{"compound": "amorphous indium-gallium oxide (1:5 In:Ga)", "system": "O atom (bonded to 1 In and 2 Ga; 2.30 Å from the defect) at interstitial H (charge -1; as a hydroxyl; nearest metals Ga at 2.6 Å, Ga at 2.6 Å, Ga at 2.8 Å, Ga at 2.8 Å and In at 3.0 Å)", "method": "r²SCAN", "remark": "such values missed their lab check; a learned potential made the glass; the structure isn't a minimum in HSE06; metals trap two of the electrons, and in HSE06 such forms are almost never as stable as charge +1; includes a lasting rearrangement of the glass", "¹⁷O quadrupole coupling C_Q (eQV_zz/h) [MHz]": 5.86, "quadrupolar asymmetry": 0.71}
{"compound": "amorphous In-Ga oxide (In:Ga = 1:2)", "system": "O atom (bonded to 3 Ga; 3.95 Å from the defect) at interstitial H (charge -1; as H on metal; nearest metals In at 1.8 Å, Ga at 1.9 Å, Ga at 2.6 Å, In at 2.7 Å and Ga at 3.2 Å)", "method": "LAK on r²SCAN geometries", "remark": "such values missed their lab check; a learned potential made the glass; usually not the lowest form at this charge", "¹⁷O quadrupole coupling C_Q (eQV_zz/h) [MHz]": 5.79}
{"compound": "amorphous indium-zinc oxide (1:2 In:Zn)", "system": "O atom (bonded to 2 In and 2 Zn; 3.89 Å from the defect) at an O vacancy holding two H (charge +2; as one H on metal and a hydroxyl; the missing O was bonded to 1 In and 3 Zn; nearest metals Zn at 1.7 Å, In at 1.9 Å, Zn at 2.2 Å, Zn at 2.7 Å and In at 3.3 Å)", "method": "LAK on r²SCAN geometries", "remark": "such values missed their lab check; a learned potential made the glass", "¹⁷O quadrupole coupling C_Q (eQV_zz/h) [MHz]": -2.94}
{"compound": "amorphous In-Ga-Zn-O (In:Ga:Zn = 4:1:1)", "system": "O atom (bonded to 1 In, 1 Ga and 1 Zn; 3.24 Å from the defect) at an O vacancy with one H 3.2 Å away (charge -1; as H on metal; the missing O was bonded to 2 In, 1 Ga and 1 Zn; the metals nearest to the vacant site are Ga at 1.5 Å, In at 1.9 Å, In at 2.1 Å, Ga at 3.7 Å and In at 3.8 Å)", "method": "HSE06 on r²SCAN geometries", "remark": "such values missed their lab check; a learned potential made the glass; it may ionize in a larger cell; metals trap two of the electrons, and in HSE06 such forms are almost never as stable as charge +1; includes a lasting rearrangement of the glass", "¹⁷O quadrupole coupling C_Q (eQV_zz/h) [MHz]": 5.80}
{"compound": "amorphous gallium-zinc oxide (5:1 Ga:Zn)", "system": "O atom (bonded to 3 Ga; 2.58 Å from the defect) at interstitial H (charge -1; as a hydroxyl; nearest metals Zn at 2.5 Å, Ga at 2.5 Å, Zn at 2.6 Å, Ga at 2.8 Å and Ga at 3.0 Å)", "method": "LAK on r²SCAN geometries", "remark": "such values missed their lab check; a learned potential made the glass; metals trap two of the electrons", "¹⁷O quadrupole coupling C_Q (eQV_zz/h) [MHz]": 6.45}
{"compound": "amorphous indium-gallium oxide (1:1 In:Ga)", "system": "O atom (bonded to 4 In at 2.11 to 2.33 Å), defect-free quenched configuration #8", "method": "HSE06 on r²SCAN geometries", "remark": "such values missed their lab check; a learned potential made the glass", "¹⁷O quadrupole coupling C_Q (eQV_zz/h) [MHz]": -1.73}
{"compound": "amorphous In-Ga-Zn-O (In:Ga:Zn = 3:1:1)", "system": "O atom (bonded to 2 In and 1 Ga; to 3 In and 1 Ga without the defect; 3.05 Å from the defect) at an O vacancy holding two H (charge +2; as one H on metal and a hydroxyl; the missing O was bonded to 1 In and 2 Ga; nearest metals Ga at 1.9 Å, Ga at 2.2 Å, In at 2.8 Å, In at 3.4 Å and In at 3.5 Å)", "method": "HSE06 on r²SCAN geometries", "remark": "such values missed their lab check; a learned potential made the glass", "¹⁷O quadrupole coupling C_Q (eQV_zz/h) [MHz]": 3.89}
{"compound": "amorphous In-Ga-Zn-O (In:Ga:Zn = 1:2:1)", "system": "O atom (bonded to 1 In, 2 Ga and 1 Zn; 2.84 Å from the defect) at an O vacancy holding one H (charge -1; as H on metal; the missing O was bonded to 1 In, 1 Ga and 1 Zn; nearest metals In at 1.6 Å, Zn at 1.9 Å, Ga at 2.1 Å, Ga at 3.1 Å and Ga at 3.3 Å)", "method": "r²SCAN", "remark": "such values missed their lab check; a learned potential made the glass; it may ionize in a larger cell; metals trap two of the electrons, and in HSE06 such forms are almost never as stable as charge +1; includes a lasting rearrangement of the glass", "¹⁷O quadrupole coupling C_Q (eQV_zz/h) [MHz]": 2.33, "quadrupolar asymmetry": 0.75}
{"compound": "amorphous gallium-zinc oxide (2:1 Ga:Zn)", "system": "O atom (bonded to 1 Ga and 2 Zn; 3.84 Å from the defect) at interstitial H (charge +1; as a hydroxyl; nearest metals Zn at 2.4 Å, Ga at 2.4 Å, Ga at 2.5 Å, Zn at 2.6 Å and Ga at 2.7 Å)", "method": "LAK on r²SCAN geometries", "remark": "such values missed their lab check; a learned potential made the glass", "¹⁷O quadrupole coupling C_Q (eQV_zz/h) [MHz]": 4.58}
{"compound": "amorphous indium-zinc oxide (1:1 In:Zn)", "system": "O atom (bonded to 1 In and 3 Zn; 2.95 Å from the defect) at interstitial H (charge -1; as H on metal; nearest metals In at 1.8 Å, In at 1.9 Å, Zn at 2.9 Å, Zn at 3.0 Å and Zn at 3.2 Å)", "method": "r²SCAN", "remark": "such values missed their lab check; a learned potential made the glass; usually not the lowest form at this charge", "¹⁷O quadrupole coupling C_Q (eQV_zz/h) [MHz]": 1.29, "quadrupolar asymmetry": 0.88}
{"compound": "amorphous In-Ga-Zn oxide (In:Ga:Zn = 2:1:2)", "system": "O atom (bonded to 3 In and 1 Zn; 3.78 Å from the defect) at an O vacancy holding one H (charge -1; as H on metal; the missing O was bonded to 3 In and 1 Zn; nearest metals In at 1.8 Å, In at 2.2 Å, Zn at 2.2 Å, In at 2.3 Å and Zn at 3.7 Å)", "method": "r²SCAN", "remark": "such values missed their lab check; a learned potential made the glass; it may ionize in a larger cell; metals trap two of the electrons, and in HSE06 such forms are almost never as stable as charge +1", "¹⁷O quadrupole coupling C_Q (eQV_zz/h) [MHz]": 1.96, "quadrupolar asymmetry": 0.34}
{"compound": "amorphous In-Ga-Zn-O (In:Ga:Zn = 10:1:1)", "system": "O atom (bonded to 3 In and 1 Zn at 2.09 to 2.33 Å), defect-free quenched configuration #5", "method": "HSE06 on r²SCAN geometries", "remark": "such values missed their lab check; a learned potential made the glass", "¹⁷O quadrupole coupling C_Q (eQV_zz/h) [MHz]": -4.72}
{"compound": "amorphous In-Ga-Zn-O (In:Ga:Zn = 2:3:1)", "system": "O atom (neighbours Ga at 1.81 Å (which has 4 O), Zn at 1.90 Å (4 O), Zn at 2.00 Å (3 O); 3.02 Å from the defect) at an O vacancy (charge 0; the missing O was bonded to 2 In, 1 Ga and 1 Zn; nearest metals Zn at 1.4 Å, In at 1.8 Å, In at 2.3 Å, Ga at 2.7 Å and Ga at 3.8 Å)", "method": "LAK on r²SCAN geometries", "remark": "such values missed their lab check; a learned potential made the glass", "¹⁷O quadrupole coupling C_Q (eQV_zz/h) [MHz]": 4.21, "quadrupolar asymmetry": 0.21}
{"compound": "amorphous In-Ga-Zn-O (In:Ga:Zn = 1:4:1)", "system": "O atom (bonded to 2 In, 1 Ga and 1 Zn; to 2 In and 1 Ga without the defect; 2.66 Å from the defect) at interstitial H (charge -1; as H on metal; nearest metals In at 1.8 Å, In at 3.0 Å, Ga at 3.1 Å, Ga at 3.2 Å and Ga at 3.2 Å)", "method": "r²SCAN", "remark": "such values missed their lab check; a learned potential made the glass; usually not the lowest form at this charge; includes a lasting rearrangement of the glass", "¹⁷O quadrupole coupling C_Q (eQV_zz/h) [MHz]": -2.40, "quadrupolar asymmetry": 0.88}
{"compound": "low-density amorphous structure of InGaZnO4 at 5.24 grams per cubic centimetre", "system": "O atom (of a hydroxyl; neighbours Zn at 1.91 Å (which has 3 O), Zn at 1.95 Å (4 O); H at 0.968 Å; 0.97 Å from the defect) at interstitial H (charge +1; as a hydroxyl; nearest metals Zn at 2.5 Å, Zn at 2.6 Å, Ga at 3.3 Å, Zn at 3.4 Å and In at 3.4 Å)", "method": "LAK on r²SCAN geometries", "remark": "such values missed their lab check; a learned potential made the glass; includes a lasting rearrangement of the glass; the sign means little, as η is near 1", "¹⁷O quadrupole coupling C_Q (eQV_zz/h) [MHz]": -6.68, "quadrupolar asymmetry": 0.88}
{"compound": "amorphous indium-zinc oxide (1:5 In:Zn)", "system": "O atom (bonded to 2 In and 3 Zn; 3.53 Å from the defect) at interstitial H (charge +1; as a hydroxyl; nearest metals Zn at 2.3 Å, Zn at 2.4 Å, Zn at 2.5 Å, Zn at 2.6 Å and Zn at 3.1 Å)", "method": "HSE06 on r²SCAN geometries", "remark": "such values missed their lab check; a learned potential made the glass; the sign means little, as η is near 1", "¹⁷O quadrupole coupling C_Q (eQV_zz/h) [MHz]": 1.25}